{"compound": "PtIn6Ga2O8", "space_group": "Fm-3m", "method": "DFT (r2SCAN)", "net magnetic moment μ [μB per atom]": 0.00}